DFT results

HSE06 hybrid DFT predicts that Au$_{2}$AgZn [P4/mmm] (pressurized to 9 GPa) has a density of states within about 0.2 eV of the Fermi energy of 0.232 states/eV per atom and an avg. Fermi velocity v$_{F}$ of 12.47 10⁵ m/s. CAM-B3LYP+SOC gives Ga$_{2}$B$_{4}$As$_{3}$Sb$_{3}$ [P3m1] a calculated lowest direct band-gap energy E$_{dir}$ of 3.454 eV.